NbWS2Te2, isolated sheet, +1% equibiaxial in-plane strain by PBEsol (remark: doubtful) => work function 4.92 eV
MoReTe4, isolated sheet by r2SCAN+rVV10 => work function 4.51 eV
PdTaNbS6, isolated sheet by SCAN => work function 5.73 eV
AgGaSSe, isolated sheet by BLYP (remark: doubtful) => work function 5.18 eV
CdSnS3, sheet, +1.5% biaxial strain in its plane by r2SCAN (remark: doubtful) => work function 6.85 eV
CuO, isolated sheet by MS2 => work function 4.64 eV
MoVS4, isolated sheet, uniaxially strained in-plane by +2%, normal to a shortest lattice vector, remaining dimensions unchanged by PBEsol => work function 6.02 eV
Ge2Se3S, isolated sheet by PBE (remark: doubtful) => work function 5.76 eV